Simulation summary

transition-state theory on r2SCAN+rVV10 gives MoCl5 adsorbed on a full inhibitor layer of ethanol (bound by EtOH + OH* → C2H5O* + H2O; 3.4 per nm²) on OH-terminated amorphous SiO2 (4.1 OH nm⁻²) (lateral cell area 1.45 nm², under 10 Pa of gas) (remark: not checked against measurements; one patch of a glass that a learned potential made; the slab has a lower form; with estimated vibrations) a log10 of the equilibrium fractional coverage by the intact molecule, ignoring reactions (400 °C) of -8.9.